First-principles data

## Bi₂SeTe₂ [R3m], freestanding sheet, 1L
DFT-LDA results
remark: doubtful
ionization potential: 5.99 eV

## bismuth oxyselenide(101) surface [I4/mmm], 11.2-Å-thick slab
GGA-PBEsol results
ionization potential: 4.40 eV
experimental value: Bi2O2Se (I4/mmm): ionisation energy = 5.1 eV (n-type, valence band level)

## Ag3AuS2 [R32], (0001) surface, 11.0 Å film
PBE+D3 results
ionization potential: 5.63 eV

## ZnO, (10-10) film, about 14 Å thick, with Cd for the outermost Zn
HSE06@PBE results
ionization potential: 6.47 eV

## mercuric telluride(110) surface [F4̄3m], 6.9-Å-thick slab
DFT-LDA results
ionization potential: 5.14 eV
experimental value: HgTe (F-43m): ionisation energy = 5.5 eV (photoelectric threshold)

## GeO₄Sn(010) surface [Cmmm], 13.1-Å-thick slab
HSE06@PBE results
ionization potential: 8.79 eV

## Al3PAs2 [P3m1], (11-20) surface, 7.9 Å film
r2SCAN+D3(BJ) results
ionization potential: 5.78 eV

## A-type lutetia(101̄1) surface [P3̄m1], 8.1-Å-thick slab
vdW-DF-C09 results
ionization potential: 5.51 eV

## wurtzite magnesium telluride(101̄0) surface [P6₃mc], 15.8-Å-thick slab
GGA-PBE results
ionization potential: 5.83 eV

## CuPt-ordered AsGa₂P(112̄0) surface, 4.0-Å-thick slab
DFT-LDA results
ionization potential: 5.49 eV

## γ-NOTa(001) surface, 12.8-Å-thick slab
rev-vdW-DF2 results
ionization potential: 6.27 eV

## Ge₅S₇Se₃, freestanding sheet
GGA-PBEsol results
remark: doubtful
ionization potential: 5.77 eV

## HZO(100) surface [Pmmn], 5.4-Å-thick slab
HSE06@PBE results
ionization potential: 6.07 eV

## indium(III) arsenide, film with its surfaces parallel to the (110) planes, ~9 Å thick
PBE+D3(BJ) results
ionization potential: 4.89 eV

## AsGa₄PSb₂(010) surface [Cm], 8.3-Å-thick slab
RPBE results
ionization potential: 4.61 eV

## ZnSiN2 [R3m], (11-20) surface, 7.6 Å film
HSE06@PBE results
ionization potential: 6.50 eV